crystal, space group, case, theory, remark, result
alpha-quartz germanium dioxide, P3_121, "vacancy on the O sublattice, total magnetic moment 1 μB for q = +1 and 0 μB for q = 0, metastable configuration at q = +1", HSE, one charge is never the lowest (negative U); such values missed their lab check, "relaxation energy (charge +1, from the geometry of charge 0) 1.16 eV; Huang Rhys factor (charge +1, from the geometry of charge 0) 50; effective phonon energy (charge +1, along the +1/0 configuration coordinate) 19 meV; relaxation energy (charge 0, from the geometry of charge +1) 1.84 eV; Huang Rhys factor (charge 0, from the geometry of charge +1) 52; effective phonon energy (charge 0, along the +1/0 configuration coordinate) 32 meV"
amorphous HfO2 with 6.7 F per nm², -, "surface O atom (bonded to 3 Hf, and to Cl of the adsorbate; 2.6 Å below the adsorbate-free surface's top heavy atom) beside intact adsorbed ClF3, coverage 0.84 per nm²", r2SCAN ΔSCF on r2SCAN+rVV10 geometries, "its lab check passed, but had no case like this; one small patch, and a learned potential made the glass; the surface is metastable, as it has a lower form; partly dissociated, with a bond stretched by over 18%; at best metastable, as a reacted form is lower", "core-level O 1s binding energy (from the vacuum level of the adsorbate-free surface, calibrated to one measured line) 536.47 eV; core-level O 1s binding-energy shift (relative to the substrate's own line) 0.84 eV; initial-state part of the O 1s shift (relative to the substrate's own line) 1.15 eV; final-state (screening) part of the O 1s shift (relative to the substrate's own line) -0.31 eV"
amorphous In-Ga-Zn-O (In:Ga:Zn = 10:1:1), -, "Zn atom (bonded to 4 O at 1.94 to 2.09 Å), non-defective cell, melt-quench realization 7", r²SCAN, such values missed their lab check; a learned potential made the glass, quadrupole coupling C_Q of ⁶⁷Zn -18.5 MHz; field-gradient asymmetry η 0.86
an adlayer of MoO3 on Mo(321), -, 1.11 nm² cell, RPBE//rev-vdW-DF2, not checked against measurements; at best metastable in rev-vdW-DF2; lies above a mixture of thinner and denser layers in rev-vdW-DF2, mean adsorption energy per adsorbate (negative if bound) (1.8 per nm²) -5.50 eV; mean adsorption energy per adsorbate (negative if bound) (2.7 per nm²) -5.64 eV
surface reaction CH3CH2OH* → CH3CH2O* + H* on the (0001) face of ruthenium at an initial methylcyclopentadienyl (MeCp) coverage of 1.9 nm⁻², -, cell cross-section 1.59 nm^2, RPBE//rev-vdW-DF2, the clean surface's cell may differ in width, "energy of the transition state less that on the clean surface, both relative to the gas 0.04 eV"
C-type yttrium oxide, -, "Ti hopping between interstitial positions, path: the lowest for long-range travel, charge +2", HSE, not checked against measurements, migration barrier 2.16 eV; migration volume (positive if pressure raises the barrier) 3.9 Å³
"dried amorphous SiO2, with strained, exposed Si and 1.4 free OH per nm²", -, "reaction O-H* + InMe3 → O-InMe2* + CH4 (first ligand exchange), 1.45 nm² cell", RPBE//r2SCAN+rVV10, "r2SCAN+rVV10 missed its lab check on barriers; may bind too strongly, as part of the slab is held; one patch of a glass that a learned potential made", "activation barrier (from the adsorbed state) 0.66 eV; overall barrier (largest rise from any state to a later one, desorption included) 0.71 eV"
polar orthorhombic (Pca21) HfO2 with La on 6.25% of the cation sites and compensating vacancies on 1.56% of the O sites, -, "(111) film at +3% biaxial strain, one quasi-random Hf30La2O63 cell, lowest unconstrained path found for polarization reversal in 32 formula units", HSE06 on r2SCAN+rVV10 geometries, not checked against measurements; its saddle is one of uniform reversal, switching barrier 31.8 meV per formula unit
clean m-ZrO2(-111), -, "surface Zr atom (bonded to 6 O and H; 1.4 Å below the adsorbate-free surface's top heavy atom; one of 3 alike) beside intact adsorbed Si2H6, surface coverage 0.75 nm⁻²", r2SCAN on r2SCAN+rVV10 geometries, "at best metastable, as a reacted form is lower", Bader charge of Zr (ground state) 2.61 e; range of the initial-state Zr 3d5/2 shifts over the like atoms (highest less lowest) 0.24 eV
bare (0001)-oriented cobalt surface, -, "O atom (bonded to O, and to Co of the surface; one of 2 alike) of intact adsorbed O3, surface coverage 1.19 nm⁻²", r2SCAN ΔSCF on r2SCAN+rVV10 geometries, "not checked against measurements; at best metastable, as a reacted form is lower", "core-level O 1s binding-energy shift (relative to O bonded to O in gaseous O3, after adding the adsorbate-free surface's work function) -6.13 eV; initial-state part of the O 1s shift (relative to O bonded to O in gaseous O3, after adding the adsorbate-free surface's work function) -1.28 eV; final-state (screening) part of the O 1s shift (relative to O bonded to O in gaseous O3, after adding the adsorbate-free surface's work function) -4.85 eV"
Mn_i in a-SiCN:H ([H] = 39 at.%), -, "net charge 0, mean of per-cell minimum-energy sites", r²SCAN, not checked against measurements; the glass is a bond-switching model; the glass settled further in some cells, solution energy (against bulk Mn) 1.00 eV; solution energy (against a free Mn atom) -2.22 eV
gaseous Zn(OiPr)2, -, name: diisopropoxozinc, G0W0@ωB97X-D3(BJ)//ωB97X-D3(BJ), not checked against measurements, "binding energy of occupied level 14 (counted from the highest, with levels of like energy grouped) 17.2 eV; binding energy of occupied level 15 (counted from the highest, with levels of like energy grouped) 17.5 eV; binding energy of occupied level 16 (counted from the highest, with levels of like energy grouped) 17.6 eV; binding energy of occupied level 17 (counted from the highest, with levels of like energy grouped) 19.2 eV; binding energy of occupied level 18 (counted from the highest, with levels of like energy grouped) 19.6 eV; binding energy of occupied level 19 (counted from the highest, with levels of like energy grouped) 22.6 eV"
boron nitride (BN), F-43m, "Be–Be complex (Be_{B}–Be_{B}), ground-state structure at each charge state q", HSE, not checked against measurements, "change in formation energy at a hydrostatic volume change of -1.5% (charge -1, Fermi level at the valence band top) 207 meV; change in formation energy at a hydrostatic volume change of +1.5% (charge -1, Fermi level at the valence band top) -208 meV; change in formation energy at -2% biaxial strain in the (001) plane in the most favourable orientation (charge -1, Fermi level at the valence band top) 143 meV; change in formation energy at +2% biaxial strain in the (001) plane in the most favourable orientation (charge -1, Fermi level at the valence band top) -716 meV; change in formation energy at -1% strain under uniaxial stress along [110] in the most favourable orientation (charge -1, Fermi level at the valence band top) -44 meV; change in formation energy at +1% strain under uniaxial stress along [110] in the most favourable orientation (charge -1, Fermi level at the valence band top) -176 meV"
the aqueous oxidation of the Si-C bond of Si(OH)2F-CH3 (a cluster model of a low-k organosilicate) by peracetic acid, -, "3 further explicit waters, etchant at 1 mol/L, multistep oxidation", LC-ωPBE-D3(BJ)/SMD//B3LYP-D4, "this method missed its lab check; the change with temperature is unreliable; B3LYP-D4 and ωB97M-V disagree, so the saddle may be misplaced", "log10 of the Eyring rate per bond in s⁻¹ (80 °C, 1 mol/L of etchant) -14.8"
dimolybdenum nitride (Mo2N), I4_1/amd, Hf at the Mo position, optB86b-vdW on r2SCAN geometries, "not checked against measurements; the host's order may not be its lowest; the perfect host can distort, which makes this less sure; may not be converged with the cell's size", solution energy (against bulk Hf and bulk Mo) -1.99 eV
aluminum nitride (AlN), -, "Na at the Al position, charge +1, spin 3/2, about C3v symmetry, nucleus: N with 4 Al at 1.87 to 1.90 Å, 2.85 Å from the atom with the most spin, mean of 6 alike", HSE, -, isotropic ¹⁴N hyperfine coupling a 1.02 MHz; axial ¹⁴N hyperfine coupling b (A∥ = a + 2b) 0.88 MHz; quadrupole coupling eQVzz/h of ¹⁴N -0.07 MHz; net spin on the atom (in its Voronoi cell) 0.044 electrons; net s spin on the atom (in its PAW sphere) 0.002 electrons; net p spin on the atom (in its PAW sphere) 0.034 electrons